Compound  Symmetry  Case  experimental value  Theory  Remark  Result
MnNd2O4  Fmmm  -  -  MACE-MPA-0 (machine-learned potential)  doubtful: it relaxed to a cell whose proportions differ from the given one's by over 8%  V/N 13.9 Å3/atom
PbTiBa2O6  I4/m  in the unit cell of Ba2ZrPbO6  -  DFT-PBEsol  -  lowest q = 0 optical phonon frequency ν_opt (minus sign if imaginary) 26.56 cm^-1
RuTiO4  Cmmm  -  -  DFT-PBE  -  total magnetic moment per atom 0.22 Bohr magnetons per atom
geikielite (magnesium titanium trioxide)  -  -  density = 4 g/cm³ (hexagonal, approximate), a = 5.054, c = 13.905 Å (geikielite, powder, 298 K, after cooling from 890 C, X-ray diffraction)  DFT-PBEsol  -  mass per unit volume 3.911 g/cc; avg. NN distance r_NN 1.899 Å; lattice parameter a 5.050 Å; cell length c 13.86 Å; average nearest-neighbor distance at the 6-coordinate Ti site 1.978 Å
ordered Mg0.5Zn0.5O  Pmc2_1  -  Mg0.5Zn0.5O (alloy): band gap = 4.5 eV (film, metastable solid solution)  revPBE+D3(BJ)+U  -  calculated E_g 2.85 eV
ReWO6  -  2D slab, in the unit cell of WMoO6  -  DFT-PBEsol  doubtful  DOS near E_F (about ±0.2 eV) 0.248 states/eV per atom
WZrK2O6  P4/mmm  at 6 GPa  -  DFT-PBE  -  DOS near E_F (about ±0.2 eV) 0.097 states/eV per atom
ordered SnS0.5Te0.5  Pm  -  -  DFT-PBEsol  -  V/N 29.1 Å3/atom
Al3NP2  I-4m2  -  -  DFT-HSE06  -  calculated minimum direct energy gap 1.603 eV
MoW2NbSe8  Pmm2  biaxially strained by +0.75% in the (010) plane  -  GFN1-xTB (tight binding)  doubtful: the average over energy may be far from the value at the Fermi level itself, and can even change the other way  DOS near E_F (about ±0.4 eV) 0.308 states/eV per atom
beta-quartz silicon(IV) oxide  -  -  bulk modulus = 54 GPa (high quartz, high-temperature phase)  rev-vdW-DF2  -  B_0 130 GPa
Zn3SeTe2  Imm2  -  -  DFT-PBEsol  -  average electron effective mass 0.08 mₑ
Ge7C  P3m1  +1.6% biaxial strain in the (0001) plane  -  DFT-r2SCAN  -  calculated E_g 0.00 eV
HfNb3C2N2  P-6m2  -  -  MACE-MPA-0 (machine-learned potential)  -  Hill shear modulus 137.0 GPa; E_Hill 356.7 GPa; single-crystal elastic constant C11 510.8 GPa; single-crystal elastic constant C12 211.9 GPa; single-crystal elastic constant C13 205.5 GPa; single-crystal elastic constant C33 438.1 GPa
alpha-manganese monotelluride  -  biaxially strained by +1.6% in the (0001) plane  unstrained MnTe (NiAs type, P63/mmc): band gap = 1.3 eV  WC  -  calculated E_g 0.00 eV
Bi2Cd  P6/mmm  -  -  DFT-PBE  -  DOS near E_F (about ±0.2 eV) 0.617 states/eV per atom; Fermi-surface average of v_F 8.558 10⁵ m/s; direction-averaged Drude plasma frequency 7.713 eV; bare in-plane plasma frequency ω_p,ab 7.013 eV; free-carrier plasma energy in the c direction 8.952 eV; ρ × λ (directional average) 9.382 10⁻¹⁶ Ω m²